{"compound": "Ge3N4", "space_group": "I-43d", "method": "DFT (r2SCAN)", "net moment [μB per atom]": 0.00}
{"compound": "MnFe2Sb2(PO4)5(SO4)", "space_group": "P1", "method": "r2SCAN+U", "computed band gap [eV]": 0.26}
{"compound": "monoclinic Ba3GeI2", "space_group": "C2/m", "method": "hybrid DFT (HSE06)", "computed least direct gap [eV]": 0.84, "computed band gap with spin-orbit coupling [eV]": 0.63}
{"compound": "rhombohedral Ba2La12PdTe13", "space_group": "R-3", "method": "hybrid DFT (HSE06)", "computed band gap [eV]": 0.00}
{"compound": "orthorhombic Zr3TaN4", "space_group": "Cmmm", "method": "DFT (r2SCAN)", "net moment [μB per atom]": 0.00}
{"compound": "orthorhombic FeCo2B3 (100) surface", "space_group": "Pnma", "method": "DFT (r2SCAN)", "work function [eV]": 3.88}
{"compound": "monoclinic InSb2Se3S3 (001) surface", "space_group": "Cm", "method": "r2SCAN+rVV10", "surface energy [J/m²]": 0.15}
{"compound": "β-boron suboxide", "expt.": "B6O (R-3m): shear modulus = 204 GPa, Young's modulus = 470 GPa (ceramic, 298 K, with <1% boron, extrapolated to zero porosity)", "method": "DFT (r2SCAN)", "shear modulus [GPa]": 222, "Young's modulus [GPa]": 506}
{"compound": "hexagonal BaTi3Bi5", "space_group": "P6/mmm", "method": "r2SCAN+rVV10", "energy of formation [eV per atom]": -0.47}
{"compound": "tetragonal BiMgSbO6", "space_group": "P4_2nm", "method": "DFT (r2SCAN)", "net moment [μB per atom]": 0.00}
{"compound": "Rb2YPd5As2", "space_group": "Cmcm", "method": "DFT (r2SCAN)", "bulk modulus [GPa]": 35}
{"compound": "orthorhombic magnesium selenide", "space_group": "Cmc2_1", "method": "DFT (r2SCAN)", "volume [Å³ per atom]": 24.2}
{"compound": "Rb2Ba4Sr2Ti7O20Cl2", "space_group": "Fmm2", "method": "hybrid DFT (HSE06)", "computed band gap [eV]": 3.63}
{"compound": "tetragonal Zn15Co16TiS32", "space_group": "P-4", "system": "neutral sulfur vacancy defect", "method": "DFT (r2SCAN)", "change of the net moment by a vacancy [μB]": -2}
{"compound": "orthorhombic Hf2Ti2RuIr3", "space_group": "Amm2", "method": "OFR2", "net moment [μB per atom]": 0.00}
{"compound": "33R-silicon carbide", "space_group": "R3m", "expt.": "SiC (phase not stated): formation enthalpy = -65.3 kJ/mol (298 K, marked uncertain)", "method": "hybrid DFT (HSE06)", "energy of formation [eV per atom]": -0.27}
{"compound": "monoclinic Co2Ir3 (011) surface", "space_group": "C2/m", "method": "DFT (r2SCAN)", "work function [eV]": 4.67}
{"compound": "monoclinic Hg2BeBr2Cl2", "space_group": "C2", "method": "hybrid DFT (HSE06)", "computed least direct gap [eV]": 3.82, "computed band gap with spin-orbit coupling [eV]": 3.72}
{"compound": "tetragonal Y2MgCu2 (111) surface", "space_group": "P4/mbm", "method": "DFT (r2SCAN)", "surface energy [J/m²]": 1.20}
{"compound": "orthorhombic TiGeO4", "space_group": "Cmmm", "method": "r2SCAN+rVV10", "computed band gap [eV]": 1.71}
{"compound": "rhombohedral Cu6Si (21-37) surface", "space_group": "R-3m", "method": "DFT (r2SCAN)", "work function [eV]": 4.67}
{"compound": "monoclinic Tl2OsO5", "space_group": "P2_1/c", "method": "hybrid DFT (HSE06)", "computed least direct gap [eV]": 1.69}
{"compound": "monoclinic Li2ZnGaAlS5", "space_group": "C2", "method": "r2SCAN+rVV10", "energy of formation [eV per atom]": -1.24}
{"compound": "LaSiBO5 stillwellite", "space_group": "P3_1", "method": "DFT (r2SCAN)", "bulk modulus [GPa]": 149}
{"compound": "orthorhombic K2Th2O5", "space_group": "Pnna", "method": "DFT (r2SCAN)", "volume [Å³ per atom]": 19.7}
{"compound": "trigonal Au2Ti4N3", "space_group": "P-3m1", "method": "DFT (PBEsol)", "shear modulus [GPa]": 97, "Young's modulus [GPa]": 253}
{"compound": "rhombohedral TlLaS2", "space_group": "R-3m", "method": "r2SCAN+rVV10", "density [g/cm³]": 5.87, "energy above competing phases [meV/atom]": 5, "cohesive energy [eV/atom]": 4.91}
{"compound": "orthorhombic TiFeSi2", "space_group": "Pbam", "system": "spin polarisation off", "method": "DFT (r2SCAN)", "energy of formation [eV per atom]": -0.55}
{"compound": "rhombohedral Na3Y4AgSe6S2", "space_group": "R-3m", "method": "DFT (r2SCAN)", "energy of formation [eV per atom]": -1.88}
{"compound": "monoclinic Ba5Sb2P", "space_group": "C2/c", "method": "r2SCAN+rVV10", "density [g/cm³]": 4.70, "energy above competing phases [meV/atom]": 59, "cohesive energy [eV/atom]": 3.73, "states at Fermi level [per eV per atom]": 0.04}
{"compound": "orthorhombic BiInO2F2", "space_group": "Pbcm", "method": "r2SCAN+rVV10", "density [g/cm³]": 8.05, "cohesive energy [eV/atom]": 4.28}
{"compound": "monoclinic Ta4GaSiB4 (010) surface", "space_group": "P2/c", "method": "DFT (r2SCAN)", "work function [eV]": 4.48}